DFT results

hybrid DFT (HSE06) predicts that UOCl2 [Pbam] has a largest magnitude of the magnetisation integrated over one U-centred atomic sphere of 1.69 μ_B.

hybrid DFT (HSE06) gives monoclinic WRb$_{2}$Cl$_{6}$ [C2/m] a largest magnitude of the magnetisation integrated over one W-centred atomic sphere of 1.22 μ_B.

hybrid DFT (HSE06) gives FePdIrO6 [P-31c] a largest magnitude of the magnetisation integrated over one Fe-centred atomic sphere of 3.90 μ_B, a largest magnitude of the magnetisation integrated over one Ir-centred atomic sphere of 0.81 μ_B and a largest magnitude of the magnetisation integrated over one Pd-centred atomic sphere of 0.26 μ_B.

hybrid DFT (HSE06) predicts that triclinic RuBaO$_{4}$Cl [P$\bar{1}$] has a largest magnitude of the magnetisation integrated over one Ru-centred atomic sphere of 0.38 μ_B and a largest magnitude of the magnetisation integrated over one O-centred atomic sphere of 0.15 μ_B.

hybrid DFT (HSE06) predicts that V6O11F [C2] has a largest magnitude of the magnetisation integrated over one V-centred atomic sphere of 1.30 μ_B.

hybrid DFT (HSE06) predicts that stoiberite (V$_{2}$Cu$_{5}$O$_{10}$) has a largest magnitude of the magnetisation integrated over one Cu-centred atomic sphere of 0.74 μ_B and a largest magnitude of the magnetisation integrated over one O-centred atomic sphere of 0.17 μ_B.

hybrid DFT (HSE06) gives triclinic Ni$_{3}$OF$_{5}$ [P1] a largest magnitude of the magnetisation integrated over one Ni-centred atomic sphere of 1.83 μ_B and a largest magnitude of the magnetisation integrated over one O-centred atomic sphere of 0.82 μ_B.

hybrid DFT (HSE06) predicts that orthorhombic CrCeCsO$_{4}$ [Imma] has a largest magnitude of the magnetisation integrated over one Cr-centred atomic sphere of 2.54 μ_B.

hybrid DFT (HSE06) gives rhombohedral Sc$_{4}$NiCaO$_{8}$ [R3m] a largest magnitude of the magnetisation integrated over one Ni-centred atomic sphere of 1.71 μ_B.

hybrid DFT (HSE06) predicts that trigonal ordered Cs$_{1.5}$K$_{0.5}$NO$_{3}$ [P$\bar{3}$m1] has a largest magnitude of the magnetisation integrated over one N-centred atomic sphere of 0.28 μ_B and a largest magnitude of the magnetisation integrated over one O-centred atomic sphere of 0.10 μ_B.

hybrid DFT (HSE06) predicts that triclinic C$_{16}$H$_{17}$CuNO$_{4}$S [P$\bar{1}$] has a largest magnitude of the magnetisation integrated over one Cu-centred atomic sphere of 0.75 μ_B.

hybrid DFT (HSE06) gives K17Fe5O16 [Cm] a largest magnitude of the magnetisation integrated over one Fe-centred atomic sphere of 3.73 μ_B and a largest magnitude of the magnetisation integrated over one O-centred atomic sphere of 0.21 μ_B.